Simulation summary

LaCrOSe2 (C2/m), (0 1 0) face, slab thickness = 7.7 Å by DFT-LDA → WF 3.7 eV